Q: What does rev-vdW-DF2 give for the band of the rock of CH3 bonded to Si (mixed with the antisymmetric Si-C stretch of CH3 bonded to Si; the 2nd highest in wavenumber of 3 such; 2 modes per cell) at the reacting site after the step O-H* + SiMe3(NMe2) → O-SiMe3* + HNMe2 on α-quartz SiO2(0001) with a geminal silanol density of 9.7 nm⁻² (slab model with a cell area of 1.4 nm²) (remark: such values missed their lab check in r2SCAN+rVV10; the product may have lower forms)?
A: The harmonic vibrational frequency (intensity-weighted average) is 748 cm^-1.